DFT results

With r2SCAN+rVV10, we obtain for hexagonal Al5C3N(0001)/γ-Bi2MoO6(110) a work of separation (WoS) of 0.927 J/m2, a shortest interfacial contact distance of 1.86 angstrom and an interfacial dipole shift of -0.239 eV.
Calculations on Ba3 O12 Ta4 in #229 with r²SCAN yield a work of adhesion W_ad on Cu(001) (r2SCAN) of 1.24 J/m2 and an adhesion-to-cohesion ratio for contact with copper (001) at the r²SCAN level of 0.35.
Calculations on Y2TaPd9 in P4/mmm with r²SCAN yield a W_ad on MgO(001) (r2SCAN) of 0.98 J/m2.
With r2SCAN+rVV10 with HSE06 band edges, we obtain for BN/SnSe2 bilayer (remark: this method failed a lab check: barrier for holes) a valence band offset E_v(SnSe2) − E_v(BN) of 0.228 eV.
With r2SCAN+rVV10, we obtain for bcc Nb(110)/orthorhombic BaB2Se6(001) (remark: this method failed a lab check: work of separation) a work of separation (WoS) of 2.51 J/m2.
Calculations on cubic ErNiSb(110)/orthorhombic LaYO3(001) with r2SCAN+rVV10 yield a work of separation (WoS) of 1.97 J/m2 and a shortest interfacial contact distance of 1.96 angstrom.
Calculations on MgI2/WTeSe bilayer with HSE06 with r2SCAN's spin-orbit shift yield a calculated band gap E_g of WTeSe of 1.49 eV and a calculated band gap E_g of MgI2 of 4.25 eV.
Calculations on Al in contact with CdTe(001) with r²SCAN yield a specific interface energy γ_i of 0.775 J/m2.
Calculations on Fm-3m ThN(100) on P-4m2 InGaAs2(001) [zincblende (100)] with r2SCAN+rVV10 yield a shortest interfacial contact distance of 2.28 angstrom and an interfacial dipole shift of -2.06 eV.
With r2SCAN+rVV10 with HSE06 band edges, we obtain for I4/mmm Ca4Sb2O(001) on Fd-3m Ge(100), fit 2 a valence band offset E_v(Ca4Sb2O) − E_v(Ge) of -0.184 eV and a conduction band offset E_c(Ca4Sb2O) − E_c(Ge) of 0.509 eV.
Calculations on trigonal BaMg2P2(0001) grown on zinc-blende ZnTe(110), lattice match 4 with r2SCAN+rVV10 with HSE06 band edges yield a valence band offset E_v(BaMg2P2) − E_v(ZnTe) of 0.220 eV and a conduction band offset E_c(BaMg2P2) − E_c(ZnTe) of -0.0578 eV.
With r2SCAN+rVV10 with HSE06 band edges, we obtain for tetragonal TiAl3(101) on top of tetragonal SnO2(100), lattice match 2 (remark: this method failed a lab check: a barrier's change between two metals on one substrate) an electron barrier height of -0.387 eV and a hole barrier height of 3.24 eV.
With r2SCAN+rVV10, we obtain for fcc Ag(100)/defect chalcopyrite ZnAl2Te4(100), lattice match 2 (remark: this method failed a lab check: work of separation) a work of separation (WoS) of 0.763 J/m2.
With r2SCAN+rVV10 with HSE06 band edges, we obtain for TeO2/phosphorene bilayer (remark: this method failed a lab check: barrier for holes) a valence band offset E_v(phosphorene) − E_v(TeO2) of 1.24 eV.
Calculations on cubic BaF2(110) grown on orthorhombic YAlO3(100), lattice match 2 with r2SCAN+rVV10 with HSE06 band edges yield a valence band offset E_v(BaF2) − E_v(YAlO3) of -3.28 eV and a conduction band offset E_c(BaF2) − E_c(YAlO3) of -1.80 eV.
With r2SCAN+rVV10 with HSE06 band edges, we obtain for spinel Mg2GeO4(110) grown on cubic Rb2Te(110), lattice match 2 a valence band offset E_v(Mg2GeO4) − E_v(Rb2Te) of -2.76 eV and a conduction band offset E_c(Mg2GeO4) − E_c(Rb2Te) of -0.0356 eV.
Calculations on Re3Ba deposited on amorphous HfO2 with r²SCAN (remark: a learned potential made the glass; this method failed a lab check: effective work function on HfO₂) yield a metal gate effective work function of 3.34 eV.
Calculations on rhombohedral Bi4Se3(0001) on top of ilmenite-type CaSnO3(0001) with r2SCAN+rVV10 with HSE06 band edges (remark: this method failed a lab check: a barrier's change between two metals on one substrate) yield an electron barrier height of 2.69 eV and a hole barrier height of 2.11 eV.
With r2SCAN+rVV10 with HSE06 band edges, we obtain for orthorhombic Ca2SnO4(010) grown on TiO2(110) (P42/mnm) a valence band offset E_v(Ca2SnO4) − E_v(TiO2) of -0.502 eV and a conduction band offset E_c(Ca2SnO4) − E_c(TiO2) of 0.598 eV.
Calculations on P63/mmc NbSe2(0001) on R-3m La2GeI2(0001) with r2SCAN+rVV10 with HSE06 band edges (remark: this method failed a lab check: a barrier's change between two metals on one substrate) yield an electron barrier height of 0.489 eV and a hole barrier height of 0.146 eV.
With r2SCAN+rVV10, we obtain for cubic MgS(100)/orthorhombic Sr2Si(001) a work of separation (WoS) of 0.639 J/m2, a shortest interfacial contact distance of 2.63 angstrom and an interfacial dipole shift of 0.919 eV.
With r2SCAN+rVV10, we obtain for cubic PbSe(100)/sulvanite-type Cu3TaTe4(100) a work of separation (WoS) of 0.692 J/m2, a shortest interfacial contact distance of 2.57 angstrom and an interfacial dipole shift of 0.186 eV.
With r2SCAN+rVV10, we obtain for zinc-blende AlSb(110)/ferroelectric orthorhombic HfO2(110) a work of separation (WoS) of 1.15 J/m2, a shortest interfacial contact distance of 1.79 angstrom and an interfacial dipole shift of 2.29 eV.
With r2SCAN+rVV10, we obtain for anti-bixbyite Mg3P2(110)/cubic HfO2(110) a work of separation (WoS) of 1.55 J/m2, a shortest interfacial contact distance of 1.94 angstrom and an interfacial dipole shift of 1.59 eV.
Calculations on WC-type ZrTe(10-11)/InSe(0001) (P63/mmc), lattice match 2 with r2SCAN+rVV10 (remark: this method failed a lab check: work of separation) yield a work of separation (WoS) of 1.24 J/m2.
With r2SCAN+rVV10, we obtain for fcc Au(111)/1:2 ordered perovskite Ba3MgNb2O9(0001) (remark: this method failed a lab check: work of separation) a work of separation (WoS) of 0.854 J/m2.
Calculations on the Co(10-10)–monolayer SnSe2 interface with r2SCAN+rVV10 (remark: the sheet didn't stay whole) yield an ideal work of separation (unrelaxed) of 4.42 J/m2, a height of the monolayer above the substrate surface of 1.52 angstrom, a work function Φ of the contact of 4.78 eV and a vacuum-level shift ΔE_vac upon sheet adsorption of 0.701 eV.
With r2SCAN+rVV10, we obtain for fcc Ag(111)/orthorhombic GeS(100) (remark: this method failed a lab check: work of separation) a work of separation (WoS) of 0.823 J/m2.
Calculations on a GaAsSb (Sb content 50%)/Al0.3125Ga0.6875As0.75Sb0.25 heterostructure grown on InP(001) with HSE06 + spin-orbit coupling yield a conduction band offset E_c(Al0.3125Ga0.6875As0.75Sb0.25) − E_c(GaAs0.5Sb0.5) of 0.0797 eV, a valence band offset E_v(GaAs0.5Sb0.5) − E_v(Al0.3125Ga0.6875As0.75Sb0.25) of 0.228 eV, a calculated band gap E_g of GaAs0.5Sb0.5 of 0.741 eV and a calculated band gap E_g of Al0.3125Ga0.6875As0.75Sb0.25 of 1.05 eV.
With r2SCAN+rVV10 with HSE06 band edges, we obtain for rhombohedral MoS2(0001) grown on cubic GaN(111)A a valence band offset E_v(MoS2) − E_v(GaN) of 2.02 eV and a conduction band offset E_c(MoS2) − E_c(GaN) of 0.423 eV.
Calculations on tetragonal Mo3B2(100)/trigonal BaMg2As2(10-11) with r2SCAN+rVV10 (remark: this method failed a lab check: work of separation) yield a work of separation (WoS) of 1.64 J/m2.
With r2SCAN+rVV10 with HSE06 band edges, we obtain for rhombohedral Fe2O3(01-12) grown on M'-GdTaO4(001) (remark: 4f levels left out) a valence band offset E_v(Fe2O3) − E_v(GdTaO4) of 0.440 eV and a conduction band offset E_c(Fe2O3) − E_c(GdTaO4) of -1.72 eV.